Within DFT (r2SCAN), Cd2Na2RbCsO4 [No. 5] (remark: doubtful: the cell and its end members may not have kept one structure) is found to have an enthalpy of mixing ΔH_mix from the C2/c end members RbNaCdO2 and CsNaCdO2 of 3.866 meV per atom.